Simulation summary

amorphous InGaZnO4, O atom (bonded to 1 In, 1 Ga and 1 Zn; 3.92 Å from the defect) at interstitial H (charge -1; as H on metal; nearest metals Ga at 1.6 Å, Zn at 1.8 Å, Ga at 2.9 Å, In at 3.0 Å and Ga at 3.2 Å)
functional: r2SCAN
remark: not checked against measurements; a learned potential made the glass; usually not the lowest form at this charge; without the cell's charged background, about 0.2 eV higher per unit of positive charge; with the core hole its sign may differ
initial-state O 1s core-level binding energy shift relative to the O average in the defect-free film: -0.32 eV
O 1s binding energy shift without final-state effects, relative to the same atom in the absence of the defect: -0.08 eV